First-principles data

At the HSE06 on r2SCAN geometries level, an In atom (neighbours O at 2.05, 2.10, 2.10, 2.18 and 2.35 Å; H at 2.30 Å; nearest metal Zn at 3.15 Å; 2.3 Å from the defect) at interstitial H (charge 0; as H on metal; nearest metals Zn at 1.8 Å, Zn at 2.0 Å, In at 2.3 Å, Ga at 2.7 Å and Ga at 3.1 Å) in a-InGaZnO4 (cooling rate 270 K/ps) (remark: a learned potential made the glass; this method's Ga and In couplings were 30 to 70% too small in two measured radicals; the isotropic part lacks core polarization; this form is never the stable one in HSE06) shows a ¹¹⁵In Fermi contact hyperfine coupling of -138 MHz, a ¹¹⁵In A-tensor principal value (smallest by absolute value) of -136 MHz, a ¹¹⁵In hyperfine interaction along the principal axis of second-strongest coupling of -136 MHz and a largest-magnitude eigenvalue of the In-115 hyperfine matrix of -142 MHz.

According to r2SCAN meta-GGA, an In atom (neighbours O at 2.06, 2.10, 2.11, 2.12 and 2.24 Å; nearest metal In at 3.19 Å; 2.28 Å from the defect) at an O vacancy (charge +1; the missing O was bonded to 4 In; nearest metals In at 2.2 Å, In at 2.2 Å, In at 2.3 Å, In at 2.3 Å and Ga at 3.8 Å) in amorphous multicomponent oxide with In, Ga and Zn cations in a mole ratio of 3:1:1 (remark: not checked against measurements; a learned potential made the glass; it may ionize in a larger cell; this method's Ga and In couplings were 30 to 70% too small in two measured radicals; the isotropic part lacks core polarization; this form is never the stable one in HSE06) has a ¹¹⁵In Fermi contact hyperfine coupling of 79.3 MHz, a ¹¹⁵In A-tensor principal value (smallest by absolute value) of 75.6 MHz, a ¹¹⁵In hyperfine interaction along the principal axis of second-strongest coupling of 76.8 MHz and a largest-magnitude eigenvalue of the In-115 hyperfine matrix of 85.3 MHz.